First-principles data

We ran HSE on the Cr1 Na1 Se2(11-20) surface (R3m) (7.4-Å-thick slab) and found that its conduction band minimum below the vacuum level is 4.01 eV. When the C3 Co1 N3 Sr3(0001) surface (P6₃/m) (8.0-Å-thick slab) is calculated with N12-SX, the conduction band minimum below the vacuum level is 1.38 eV. We ran r²SCAN on the (100) surface of SrS3 (Aea2) (16.9 Å film) and found that its conduction band minimum below the vacuum level is 3.24 eV. When the (10-10) surface of CuPtF6 (R-3) (5.8 Å film) is calculated with r²SCAN, the conduction band minimum below the vacuum level is 8.73 eV. We ran SCAN+rVV10 on a (110) thin film of As2 Cs2 In2 S1 (around 12 Å in thickness, indices relative to the ordered structure's axes, outermost Cs exchanged for Rb) and found that its conduction band minimum below the vacuum level is 2.42 eV. We ran HSE12s on the Al1 Ga1 P2(1 0 0) surface (C2/m) (19.3-Å-thick slab) and found that its conduction band minimum below the vacuum level is 3.79 eV. When the (100) surface of AgVF6 (C2/m) (3.9 Å film) is calculated with HSEsol+SOC, the conduction band minimum below the vacuum level is 6.31 eV. We ran HSE03 on the Al1 Ba2 Li1 S4(1 0 0) surface (P2₁/m) (13.7-Å-thick slab) and found that its conduction band minimum below the vacuum level is 3.05 eV. When a free-standing 2D crystal of Pt1 Se4 Ti1 is calculated with vdW-DF3-opt1, the conduction band minimum below the vacuum level is 4.97 eV. When a free-standing 2D crystal of I6 Li2 Se1 (R-3) (3 layers thick) is calculated with rVV10, the conduction band minimum below the vacuum level is 4.97 eV. When a free-standing 2D crystal of Br1 Co1 Te1 (C2/m) (5 layers thick) is calculated with HSE, the conduction band minimum below the vacuum level is 4.17 eV. We ran GGA-PBEsol on the Hg2 Mg3 Se5(1 0 0) surface (I-4m2) (6.4-Å-thick slab) and found that its conduction band minimum below the vacuum level is 4.16 eV. When the Br1 Cs1 O3(11-20) surface (R3m) (9.7-Å-thick slab) is calculated with r²SCAN, the conduction band minimum below the vacuum level is 2.10 eV. We ran r²SCAN on the Ca1 P2 Zr1(11-20) surface (R3m) (9.4-Å-thick slab) and found that its conduction band minimum below the vacuum level is 3.87 eV. When the C1 K1 N1(0 1 0) surface (Cc) (10.9-Å-thick slab) is calculated with HSE12, the conduction band minimum below the vacuum level is 0.56 eV. We ran LDA on the O6 Sr1 W2(0 1 0) surface (C2/m) (8.8-Å-thick slab) and found that its conduction band minimum below the vacuum level is 4.61 eV. When the (100) surface of K2MnI5 (I4mm) (4.2 Å film) is calculated with HISS, the conduction band minimum below the vacuum level is 5.76 eV. When a free-standing 2D crystal of Bi1 Te2 (C2/m) (3 layers thick) is calculated with HISS, the conduction band minimum below the vacuum level is 3.88 eV. When the Al3 As2 Sb1(10-10) surface (P6₃mc) (7.1-Å-thick slab) is calculated with LDA, the conduction band minimum below the vacuum level is 3.96 eV. When the Na1 S2 Tb1(11-20) surface (R-3m) (7.9-Å-thick slab) is calculated with GGA-PBEsol, the conduction band minimum below the vacuum level is 3.87 eV. When a (010) thin film of Li2 O3 Pb1 (t ≈ 14 Å, outermost Pb atoms replaced with Cr) is calculated with r²SCAN, the conduction band minimum below the vacuum level is 4.92 eV. We ran LDA on the Cd1 Hg1 S3 Zn1(1 0 0) surface (P2₁) (12.0-Å-thick slab) and found that its conduction band minimum below the vacuum level is 4.68 eV. When a free-standing 2D crystal of Ca1 P1 S3 is calculated with LDA, the conduction band minimum below the vacuum level is 4.34 eV. When the Au1 Ga1 Se2(1 0 1) surface (P4₂/m) (17.6-Å-thick slab) is calculated with GGA-PBEsol, the conduction band minimum below the vacuum level is 4.07 eV.